## monoclinic GaIn6AsP2Sb4 in Cm, no. 8
HSE06 results
calculated minimum direct band gap: 0.222 eV

## rhombohedral Al4InAs4Sb in R3m, no. 160, -0.5% (0001) biaxial strain
HSE06 results
calculated minimum direct band gap: 1.330 eV
harmonic average of the effective mass of holes over crystal directions: 0.266 m0
energy relative to the unstrained structure: 0.606 meV/atom
half-trace of the in-plane stress tensor (compression negative): -0.751 GPa

## orthorhombic Cu3CaO4 in Cmmm, no. 65
r²SCAN+D3(BJ) results
net magnetization: 0.12 μB/atom

## trigonal Mo2TiS2Se4 in P3m1, no. 156
r²SCAN+D3(BJ) results
D_calc: 5.575 g/cm³
nearest-neighbor distance averaged over all atoms: 2.494 Å
unit-cell edge length a: 3.311 Å
c-axis lattice parameter: 19.44 Å
average distance from the Mo site to its 6 nearest neighbors: 2.527 Å

## triclinic GaKBr6 in P1, no. 1, under uniaxial strain of -1% in the [001] direction
r²SCAN results
longest center-to-vertex distance in the K coordination polyhedron: 3.795 Å

## Ti2VMo2 in R-3m
MS2 results
calculated E_gap: 0.00 eV

## tetragonal Cu9Mn2Sb in P4/mmm, no. 123, with the lattice vectors of Mn2Ni9Sb
r²SCAN results
N(E) within ~0.4 eV of EF: 0.369 states/eV per atom
spin polarization ratio near the Fermi energy: -36.54 %
largest local spin magnetic moment μ_spin: 3.821 μ_B

## hexagonal Bi2FeNb6 in P-62m, no. 189, -1.5% (11-20) biaxial strain
PBEsol results
atomic volume: 18.3 Å³/atom